DFT results

Q: What does DFT-HSE06 give for hydrogen interstitial (H_i) in a-In-Hf-Zn-O with In:Hf:Zn = 3:1:2 (remark: a learned potential made the glass; not checked against measurements; the RPA puts such levels lower in energy)?
A: The intersite standard deviation of the (+1/-1) level position (hydride centres only in the -1 state) is 0.19 eV.

Q: What does DFT-r2SCAN give for a substitutional H on an O site in amorphous indium silicon oxide (In/Si = 14/1) (remark: a learned potential made the glass; not checked against measurements; the RPA puts such levels lower in energy; some of its traps are shallow in r2SCAN, and may ionise in a larger cell; leaves out sites that trap nothing; at some sites another trap is over 1 eV lower)?
A: The standard deviation of the ε(+1/-1) transition level across defect sites is 0.41 eV and the σ of ε(+1/-1) over sites, after any downhill hop at each charge is 0.45 eV.

Q: What does HSE06 (relaxed in HSE06) give for interstitial H in amorphous Sn-Zn oxide (Sn:Zn = 1:1) (remark: a learned potential made the glass; not checked against measurements; the RPA puts such levels lower in energy)?
A: The intersite standard deviation of the (+1/-1) level position (hydride centres only in the -1 state) is 0.18 eV.

Task: estimate the HSE06 (relaxed in HSE06) result for a substitutional H on an O site in amorphous indium titanium oxide (In/Ti = 5/1) (remark: a learned potential made the glass; not checked against measurements; the RPA puts such levels lower in energy; single trapped electrons weren't searched, and may be lower in hybrids; some of its traps are shallow in r2SCAN, and may ionise in a larger cell; leaves out sites that trap nothing; at some sites another trap is over 1 eV lower).
Answer: standard deviation of the ε(+1/-1) transition level across defect sites 0.26 eV and σ of ε(+1/-1) over sites, after any downhill hop at each charge 0.26 eV

Task: estimate the HSE06 (relaxed in HSE06) result for F-doped amorphous In-Zn-O (one F_O, In:Zn = 1:5) (remark: a learned potential made the glass; not checked against measurements; some of its traps are shallow in r2SCAN, and may ionise in a larger cell).
Answer: standard deviation of the ε(+1/-1) transition level across defect sites 0.32 eV

Q: What does HISS give for Cl-doped amorphous In-Ga-O (one Cl_O, In:Ga = 1:5) (remark: a learned potential made the glass; not checked against measurements; some of its traps are shallow in r2SCAN, and may ionise in a larger cell)?
A: The standard deviation of the ε(+1/-1) transition level across defect sites is 0.35 eV.

Task: estimate the HSE06 (relaxed in HSE06) result for V_O defect in amorphous In-Sb oxide, In/Sb = 5/1 (remark: a learned potential made the glass; not checked against measurements; the RPA puts such levels lower in energy; some of its traps are shallow in r2SCAN, and may ionise in a larger cell; leaves out sites that trap nothing; at some sites another trap is over 1 eV lower).
Answer: standard deviation of the ε(+2/0) transition level across defect sites 0.31 eV, σ of ε(+2/0) over sites, after any downhill hop at each charge 0.31 eV and site-to-site spread (SD) of the +2/0 CTL, both charge states held at one site 0.22 eV

Task: estimate the DFT-HSE06 result for oxygen vacancy in low-density amorphous InGaZnO4 (5.24 g/cm³) (remark: a learned potential made the glass; not checked against measurements; the RPA puts such levels lower in energy).
Answer: standard deviation of the ε(+2/0) transition level across defect sites 0.40 eV and σ of ε(+2/0) over sites, after any downhill hop at each charge 0.23 eV

Task: estimate the DFT-HSE06 result for an O vacancy filled by one H in amorphous In-Ga-Zn oxide, In:Ga:Zn atomic ratio 1:1:4 (remark: a learned potential made the glass; not checked against measurements; the RPA puts such levels lower in energy; some of its traps are shallow in r2SCAN, and may ionise in a larger cell; at some sites another trap is over 1 eV lower).
Answer: σ of ε(+1/-1) over sites, after any downhill hop at each charge 0.21 eV

Q: What does DFT-r2SCAN give for N on O's site in amorphous Ga-Zn oxide (Ga:Zn = 1:1) (remark: a learned potential made the glass; not checked against measurements, and a related check on crystals missed)?
A: The standard deviation of the ε(+1/-1) transition level across defect sites is 0.29 eV and the standard deviation over sites of the (+1/-1) transition level above the valence band maximum is 0.26 eV.

Task: estimate the HISS result for a substitutional H on an O site in amorphous indium tungsten oxide (In/W = 5/1) (remark: a learned potential made the glass; not checked against measurements; single trapped electrons weren't searched, and may be lower in hybrids; some of its traps are shallow in r2SCAN, and may ionise in a larger cell).
Answer: standard deviation of the ε(+1/-1) transition level across defect sites 0.19 eV and σ of ε(+1/-1) over sites, after any downhill hop at each charge 0.23 eV

Task: estimate the HSE06 (relaxed in HSE06) result for V_O defect in amorphous In-Sc oxide, In/Sc = 5/1 (remark: a learned potential made the glass; not checked against measurements; the RPA puts such levels lower in energy; leaves out sites that trap nothing; at some sites another trap is over 1 eV lower).
Answer: standard deviation of the ε(+2/0) transition level across defect sites 0.50 eV, σ of ε(+2/0) over sites, after any downhill hop at each charge 0.34 eV and site-to-site spread (SD) of the +2/0 CTL, both charge states held at one site 0.30 eV

Task: estimate the HISS result for an H atom trapped in an O vacancy in amorphous In-Ga-Sn-Zn oxide (In:Ga:Sn:Zn = 2:1:1:2) (remark: a learned potential made the glass; not checked against measurements; some of its traps are shallow in r2SCAN, and may ionise in a larger cell; at some sites another trap is over 1 eV lower).
Answer: standard deviation of the ε(+1/-1) transition level across defect sites 0.34 eV and σ of ε(+1/-1) over sites, after any downhill hop at each charge 0.34 eV

Task: estimate the DFT-HSE06 result for an O vacancy filled by one H in amorphous In-Ga-Sn oxide, In:Ga:Sn atomic ratio 4:1:1 (remark: a learned potential made the glass; not checked against measurements; the RPA puts such levels lower in energy; some of its traps are shallow in r2SCAN, and may ionise in a larger cell; leaves out sites that trap nothing; at some sites another trap is over 1 eV lower).
Answer: standard deviation of the ε(+1/-1) transition level across defect sites 0.28 eV and σ of ε(+1/-1) over sites, after any downhill hop at each charge 0.41 eV